First-principles data

| formula | case | method | remark | E_slab+ads − E_slab − E_ads,free [eV] |
|---|---|---|---|---|
| SiH3(NiPr2) adsorbed on dried amorphous SiO2, with strained, exposed Si and 1.4 free OH per nm² | coverage 0.69 per nm², intact | RPBE-D3//r2SCAN+rVV10 | the same calculation in r2SCAN+rVV10 missed its lab check; one small patch, and a learned potential made the glass; the surface is metastable, as it has a lower form; at best metastable, as a reacted form is lower in r2SCAN+rVV10 | -1.31 |